DFT results

At the r²SCAN level, AlN (wurtzite), Y content 8.33% of cation sites ((0001) layer biaxially strained by +3%, one quasi-random Al₄₄Y₄N₄₈ structure, one polar domain) (remark: not checked against measurements) shows a piezoelectric coefficient e33 of 2.26 C/m2, a piezoelectric coefficient e31 of -0.45 C/m2, a piezoelectric coefficient e15 of -0.11 C/m2 and a clamped-film piezoelectric coefficient e31,f of -1.38 C/m2. At the r²SCAN+rVV10 level, calcium-doped HfO₂ in the polar Pca2_1 phase, Ca on 3.12% of cation sites with compensating V_O on 1.56% of O sites (zero stress, single Hf₃₁CaO₆₃ SQS, single domain, axis 1 ∥ long axis, axis 3 ∥ P (fluorite reference)) (remark: not checked against measurements) shows a piezoelectric coefficient e33 of -1.30 C/m2, a piezoelectric coefficient e31 of -1.36 C/m2, a piezoelectric coefficient e32 of -1.44 C/m2, a piezoelectric coefficient e15 of -0.20 C/m2 and a piezoelectric coefficient e24 of 0.58 C/m2. At the LDA level, Li-Hf co-doped wurtzite AlN with 12.5% Li and 25% Hf on the cation sites (zero stress, one Al₃₀Hf₁₂Li₆N₄₈ special quasirandom structure (SQS), single-domain) (remark: not checked against measurements) shows a piezoelectric coefficient e33 of 3.66 C/m2, a piezoelectric coefficient e31 of -0.86 C/m2, a piezoelectric coefficient e15 of -0.20 C/m2 and a clamped-film piezoelectric coefficient e31,f of -4.21 C/m2. At the HSE06 level, wurtzite GaN with Gd on 8.33% of the cation sites (stress-free, one quasi-random Ga44Gd4N48 cell, single domain) (remark: not checked against measurements) shows a piezoelectric coefficient e33 of 1.02 C/m2, a piezoelectric coefficient e31 of -0.47 C/m2, a piezoelectric coefficient e15 of -0.29 C/m2 and a clamped-film piezoelectric coefficient e31,f of -0.80 C/m2. According to r²SCAN+rVV10, polar orthorhombic (Pca21) Hf0.5Zr0.5O2 with Ga on 3.12% of the cation sites and Ta on 3.12% of the cation sites (stress-free, one quasi-random Hf15Zr15GaTaO64 cell, single domain, axis 1 the long one and 3 along the polarization as counted from fluorite) (remark: not checked against measurements) has a piezoelectric coefficient e33 of -1.61 C/m2, a piezoelectric coefficient e31 of -2.00 C/m2, a piezoelectric coefficient e32 of -1.78 C/m2, a piezoelectric coefficient e15 of -0.30 C/m2 and a piezoelectric coefficient e24 of 0.70 C/m2. At the GGA-PBEsol level, wz-Al₀.₆₇Sc₀.₃₃N alloyed with P at an anion fraction of 4.17% (zero stress, one Al₃₂Sc₁₆P₂N₄₆ special quasirandom structure (SQS), single-domain) (remark: not checked against measurements) shows a piezoelectric coefficient e33 of 2.23 C/m2, a piezoelectric coefficient e31 of -0.65 C/m2, a piezoelectric coefficient e15 of -0.26 C/m2 and a clamped-film piezoelectric coefficient e31,f of -1.90 C/m2. According to r²SCAN+rVV10, AlN (wurtzite), In content 16.7% of cation sites ((0001) layer biaxially strained by +1%, one quasi-random Al₄₀In₈N₄₈ structure, one polar domain) (remark: not checked against measurements) has a piezoelectric coefficient e33 of 1.55 C/m2, a piezoelectric coefficient e31 of -0.54 C/m2, a piezoelectric coefficient e15 of -0.29 C/m2 and a clamped-film piezoelectric coefficient e31,f of -1.02 C/m2. At the LDA level, Ca-Si co-doped wurtzite AlN with 8.33% Ca and 8.33% Si on the cation sites ((0001) layer biaxially strained by +2%, one quasi-random Al₄₀Ca₄Si₄N₄₈ structure, one polar domain) (remark: not checked against measurements) shows a piezoelectric coefficient e33 of 2.08 C/m2, a piezoelectric coefficient e31 of -0.51 C/m2, a piezoelectric coefficient e15 of -0.27 C/m2 and a clamped-film piezoelectric coefficient e31,f of -1.38 C/m2.